Calculated properties

When rock-salt ScSe (Fm-3m, no. 225) (-2% isotropic strain within the (001) plane) is calculated with DFT-PBEsol, the near-Fermi-level density of states (DOS, window half-width ≈ 0.2 eV) is 0.560 states/eV per atom, the mean Fermi speed is 6.897 10⁵ m/s, the E_strain is 13.14 meV per atom and the ⟨σ∥⟩ (tension positive) is -5.655 GPa. We ran HISS on Hf₂ZrGa₃ (Cmmm, no. 65) and found that its near-Fermi-level density of states (DOS, window half-width ≈ 0.2 eV) is 0.475 states/eV per atom.